Calculated properties

Formula & Case & Method & Shortest bond length from Ga to the ligand's alcohol OH [Å] & Longest bond length from Ga to the ligand's alcohol OH [Å] & Shortest gallium–water bond length [Å] & Longest Ga–OH2 bond length [Å] \\
\hline
[Ga(C$_2$H$_6$O$_2$)(H$_2$O)$_4$]3+ cation in aqueous media & octahedral, singlet, ligand bound by 2 alcohol OH, protonated at coordinated alcohol O ×2; ligand, in any protonation state: ethylene glycol & B3LYP-D4/C-PCM with no outer waters & 2.008 & 2.020 & 1.981 & 2.000 \\